First-principles data

r2SCAN+D3(BJ)-ATM predicts that tetragonal Zr₂InAl(100) (space group I4̄m2, tetragonal) (d_slab = 6.2 Å) has a surface energy of 1.85 J/m^2. MS1 predicts that a neutral Ga-site vacancy (VGa) (site 4 of 4) in trigonal Ga₂BP₃ (space group P3m1, trigonal) (48-atom supercell) (remark: doubtful: the moment doesn't fit the electron count, so bands are partly filled on this k-mesh) has a net magnetic moment of the simulation cell (spin only) of 1.151 μ_B and a maximum site-projected spin moment of 0.348 μ_B. HISS predicts that orthorhombic HfSi₂C₃(100) (space group Imm2, orthorhombic) (d_slab = 6.4 Å) has a calculated E_g of 1.99 eV. HSE06 hybrid DFT gives trigonal CsGeBiBr₆(112̄0) (space group P312, trigonal) (d_slab = 3.6 Å) a calculated minimum direct band gap of 3.299 eV. DFT-LDA predicts that hcp Ni(112̄0) (space group P6₃/mmc, hexagonal) (d_slab = 7.3 Å) has a density of states within about 0.2 eV of the Fermi energy of 1.847 states/eV per atom, a near-E_F spin polarization of -81.05 % and a maximum site-projected spin moment of 0.726 μ_B. r2SCAN+SOC predicts that orthorhombic NbWB(001) (space group Cmcm, orthorhombic) (d_slab = 4.7 Å) has a density of states within about 0.2 eV of the Fermi energy of 0.431 states/eV per atom. HSE06 hybrid DFT predicts that tetragonal CsRb₄Br₅(110) (space group I4/mmm, tetragonal) (d_slab = 6.9 Å) has a VBM depth below vacuum of 6.48 eV. r2SCAN meta-GGA predicts that a neutral O-site vacancy (VO) (site 1 of 8) in monoclinic Mg₃Ga₂GeO₈ (space group Cm, monoclinic) (28-atom supercell, referenced to the pure elements) has an E_form of 4.77 eV. DFT (PBEsol) predicts that the (100) surface of LaInOSe2 (space group P4/nmm) (4.1 Å film) has an electron affinity of 3.55 eV. MACE-MPA-0 (machine-learned potential) gives orthorhombic Rh₂Ir₃Pt₃ (space group C222, orthorhombic) a polycrystalline transverse sound velocity of 2.693 km s⁻¹ and a Debye temperature from elastic constants of 366.1 K. DFT (PBEsol) predicts that monoclinic Sc₆As₂S(110) (space group C2/m, monoclinic) (d_slab = 3.5 Å) has a surface energy of 1.51 J/m^2. r2SCAN meta-GGA predicts that tetragonal CaSiN₂(110) (space group I4̄2d, tetragonal) (d_slab = 3.7 Å) has a surface energy of 1.61 J/m^2. HSE06 hybrid DFT predicts that S-site N (NS) (site 3 of 4) in monoclinic Ti₂Sn₂S₅Se₃ (space group Cm, monoclinic) (1 out of 10) has a calculated largest gap near E_F of 0.312 eV and a calculated HOMO-LUMO gap of 0.000 eV. DFT (PBEsol) gives a neutral Sn vacancy (6-fold site) in SrSn2Te3 (space group Pmc21) (24-atom cell, from the pure elements) an E_form of 0.86 eV. r2SCAN meta-GGA predicts that β-Cr₂N has a density of states within about 0.4 eV of the Fermi energy of 1.021 states/eV per atom. BLYP gives Ta-site Sn (SnTa) in tetragonal TiTa₂ (space group I4/mmm, tetragonal) (1 out of 18) (remark: doubtful: it includes the strain energy of another functional's geometry) an energy of substitution of -0.33 eV. PBEsol+DMFT predicts that Na-site Li (LiNa) in monoclinic NaNiSO₄F (space group C2/c, monoclinic) (1 out of 4) (remark: not the ground state) has a max. long-lived d moment (PM state) of 1.902 μ_B and a largest instantaneous d-electron local moment of 1.928 μ_B. DFT (PBEsol) predicts that rhombohedral La₅Y₃S₈ (space group R3̄m, rhombohedral) has a formation energy from the elements of -2.21 eV/atom. DFT-LDA predicts that tetragonal Nb₄VIr₅(110) (space group P4/mmm, tetragonal) (d_slab = 8.0 Å) has a WF of 4.36 eV. r2SCAN meta-GGA predicts that cubic Ni₂SnO₄ (space group Fd3̄m, cubic) has a net magnetization of 0.57 μB/atom. HSE06 hybrid DFT predicts that Pb4SnSeTe4 (space group I4mm) has a calculated minimum direct band gap of 0.611 eV. revPBE0 gives a neutral H interstitial in BaMgAsH (space group P4/nmm) (32-atom cell) (remark: doubtful) a calculated largest gap near E_F of 1.520 eV. vdW-DF2 predicts that monoclinic Nb₅Ru₆Pt (space group C2/m, monoclinic) has a density of states within about 0.4 eV of the Fermi energy of 0.862 states/eV per atom. HSE06 hybrid DFT predicts that tetragonal LaPdGeN(100) (space group P4/nmm, tetragonal) (d_slab = 7.9 Å) has a WF of 2.69 eV. DFT (PBEsol) gives a neutral Al-on-Ca antisite in Ca2MgGa3Al4 (space group P-4m2) (30-atom cell) a density of states within about 0.4 eV of the Fermi energy of 0.313 states/eV per atom. r2SCAN meta-GGA gives Ag substituting for Cu in La2Cu2Ga (space group C2/m) (1 in 14) an energy of substitution of -0.04 eV. HSE06 hybrid DFT gives tetragonal BaPd₂GeAs(100) (space group I4/mmm, tetragonal) (d_slab = 6.6 Å) a calculated E_g of 0.00 eV. r2SCAN meta-GGA gives cubic Sr₂CaRuO₆ (space group Fm3̄m, cubic) (remark: not the ground state) a formation energy from the elements of -2.36 eV/atom. optB86b-vdW predicts that a 2D form of monoclinic VPtSe₃Te (space group Pm, monoclinic) (layer count 1) has a calculated E_g of 0.00 eV. HSE06 hybrid DFT predicts that Pb substituting for In in Mg7In (space group Fm-3m) (1 in 8) has a density of states within about 0.4 eV of the Fermi energy of 0.364 states/eV per atom. HSE06 hybrid DFT gives a neutral As-on-Ga antisite (next to 2 As and 2 P) in Ga4NPAs2 (space group Amm2) (32-atom cell, from the pure elements) (remark: doubtful: it includes the strain energy of another functional's geometry) an E_form of 1.46 eV. r2SCAN meta-GGA predicts that Ta-site Mn (MnTa) in rhombohedral TaS₂ (space group R3̄m, rhombohedral) (1 out of 8) has a density of states within about 0.4 eV of the Fermi energy of 0.419 states/eV per atom, a near-E_F spin polarization of 10.48 % and a maximum site-projected spin moment of 3.907 μ_B.